Simulation summary

r2SCAN + SOC gives the calcium gallium antimonide Ca<sub>4</sub>GaSb (Pnma) a r2SCAN gap with the coupling of 0.14 eV. r2SCAN + SOC predicts that FrAlH2 (Cmcm) has a r2SCAN gap with the coupling of 1.05 eV. r2SCAN + SOC predicts that Li<sub>2</sub>CePN (I4/mcm) has a r2SCAN gap with the coupling of 0.52 eV. r2SCAN + SOC gives C2H5AgN2O5 (glycine silver nitrate) (P21/c, monoclinic) a r2SCAN gap with the coupling of 2.86 eV.